DFT results

Compound  Space group  Case  Functional  Calculated E_gap [eV]
Sr2CoPO6  Fm-3m  -  vdW-DF2  0.00
C₅H₃I₂N  Fmm2  ε_[100] = -0.75%, uniaxial  mTASK  4.36